Formula & Symmetry & System & Functional & G_VRH [GPa] & Isotropic Young's modulus in the Voigt–Reuss–Hill (VRH) scheme [GPa] & Voigt-Reuss-Hill Poisson ratio ν_VRH & Longitudinal sound velocity vl (polycrystalline) [km s⁻¹] & vt (polycrystal) [km s⁻¹] & θD from elastic constants [K] \\
\hline
ordered CdS0.25Te0.75 & Pmm2 & using the Hg4STe3 cell parameters & Stillinger-Weber (force field) & 23.09 & 59.59 & 0.290 & 3.689 & 2.005 & 211.4 \\